DFT results

SiH3N(CH3)2* dissociation to SiH2N(CH3)2* + H* on Si-terminated IrSi(011) (cell axes ordered b < a < c) was studied in rev-vdW-DF2 (remark: this method missed its lab check; a pose with a barely broken bond is lower; it probably has a faster way to split; the saddle is mainly another motion than the bond's breaking), where its barrier height from the adsorbed reactant to the transition state equals 0.06 eV.
Within r2SCAN+rVV10//rev-vdW-DF2, the reaction SiI3N(C(CH3)(NCH(CH3)2))(CH(CH3)2)* → SiI2N(C(CH3)(NCH(CH3)2))(CH(CH3)2)* + I* on Co/Si-terminated CoSi(100) (remark: the same calculation in rev-vdW-DF2 missed its lab check; an adsorbate has partly split; a lower, chelated state may have been missed; only an estimate, as no saddle converged; the slab's lower magnetic state isn't used) is found to have a barrier height from the adsorbed reactant to the transition state of 0.10 eV.
the reaction Mo(CH3NCH2)(N(CH3)2)3* → Mo(N(CH3)2)3* + CH3NCH2* on Mo/N-terminated β-Mo2N(001) was studied in optB88-vdW//rev-vdW-DF2 (remark: the same calculation in rev-vdW-DF2 missed its lab check), where its barrier height from the adsorbed reactant to the transition state equals 0.48 eV.
Within RPBE//rev-vdW-DF2, the reaction Co(tmeda)Cl* → CoCl* + tmeda* on Al/Co-terminated CoAl(110) (tmeda: tetramethylethylenediamine) (remark: only an estimate, as no saddle converged) is found to have a barrier height from the adsorbed reactant to the transition state of 0.55 eV.
CH3CH(CH3)OH_ads → CH3CH(CH3)O_ads + H_ads on aluminum-terminated Al3Ti(110) was studied in rev-vdW-DF2 (remark: this method missed its lab check), where its barrier height from the adsorbed reactant to the transition state equals 0.59 eV and its apparent activation energy relative to the gas-phase reactant equals -0.24 eV.
Within RPBE//rev-vdW-DF2, COOH_ads → CO2_ads + H_ads on silicon-terminated NiSi2(111) is found to have a barrier height from the adsorbed reactant to the transition state of 1.05 eV.
the reaction MoH2* → MoH* + H* on Mo(111) was studied in optB88-vdW//rev-vdW-DF2 (remark: the same calculation in rev-vdW-DF2 missed its lab check), where its barrier height from the adsorbed reactant to the transition state equals 0.31 eV.
Within r2SCAN+rVV10//rev-vdW-DF2, the dissociation of Al(N(CH3)2)2Cl* into Al(N(CH3)2)2* and Cl* on Al/Ir-terminated IrAl(110) (remark: the same calculation in rev-vdW-DF2 missed its lab check) is found to have a barrier height from the adsorbed reactant to the transition state of 0.75 eV and an apparent activation energy relative to the gas-phase reactant of -2.44 eV.
Within r2SCAN+rVV10//rev-vdW-DF2, the ring-opening step cyclo[C(CH3)(NCH3)N(CH3)Si]* -> SiC(CH3)(NCH3)2* on the Ir(111) surface (remark: the same calculation in rev-vdW-DF2 missed its lab check; only an estimate, as no saddle converged; further bonds break past the saddle; the top lies below the separated reactants or products) is found to have a barrier height from the adsorbed reactant to the transition state of 1.47 eV.
scission of surface-bound C2H5 into surface-bound CH3 and CH2 on Co(0001) was studied in rev-vdW-DF2 (remark: this method missed its lab check), where its barrier height from the adsorbed reactant to the transition state equals 1.04 eV.
the reaction Ti(CH3CH(CH3)O)2(NH)* → Ti(CH3CH(CH3)OH)(CH3CH(CH3)O)N* on N/Ti-terminated TiN(100) was studied in r2SCAN+rVV10//rev-vdW-DF2 (remark: the same calculation in rev-vdW-DF2 missed its lab check), where its barrier height from the adsorbed reactant to the transition state equals 2.00 eV.
Within r2SCAN+rVV10//rev-vdW-DF2, the dissociation of adsorbed SiCl4 into adsorbed SiCl3 and Cl on Rh(111) (remark: the same calculation in rev-vdW-DF2 missed its lab check; the saddle is mainly another motion than the bond's breaking; the slab's lower magnetic state isn't used) is found to have a barrier height from the adsorbed reactant to the transition state of 0.25 eV and an apparent activation energy relative to the gas-phase reactant of -0.54 eV.